Formula & Space group & System & Functional & Orientationally averaged lattice thermal conductivity κ_lat with boundary scattering in 20 nm grains and the mass of one element changed (r²SCAN-BTE, T = 300 K) [W m⁻¹ K⁻¹] \\
\hline
MgAl2O4 spinel & - & temperature: 300, grain: 20, mass of: Mg, mass: 109.8 & Boltzmann equation in r²SCAN, with Mg's mass set to 109.8 & 8.08 \\
Zn3BeO4 & No. 121 & temperature: 300, grain: 20, mass of: Be, mass: 65.4 & Boltzmann equation in r²SCAN, with Be's mass set to 65.4 & 6.23 \\
wurtzite-derived Zn2PN3 & - & temperature: 300, grain: 20, mass of: Zn, mass: 24.3 & Boltzmann equation in r²SCAN, with Zn's mass set to 24.3 & 7.51 \\
orthorhombic MgGeN2 & - & temperature: 300, grain: 20, mass of: Mg, mass: 65.4 & Boltzmann equation in r²SCAN, with Mg's mass set to 65.4 & 8.19 \\
ordered MgSiSb0.5P1.5 & No. 5 & temperature: 300, grain: 20, mass of: Sb, mass: 74.9 & Boltzmann equation in r²SCAN, with Sb's mass set to 74.9 & 3.64 \\
PtSi3P2 & No. 1 & temperature: 300, grain: 20, mass of: Pt, mass: 28.1 & Boltzmann equation in r²SCAN, with Pt's mass set to 28.1 & 7.21 \\
ilmenite-type MgSnO3 & R-3 & temperature: 300, grain: 20, mass of: Mg, mass: 40.1 & Boltzmann equation in r²SCAN, with Mg's mass set to 40.1 & 3.79 \\
SrAgO2 & No. 12 & temperature: 300, grain: 20, mass of: Sr, mass: 24.0 & Boltzmann equation in r²SCAN, with Sr's mass set to 24 & 3.87 \\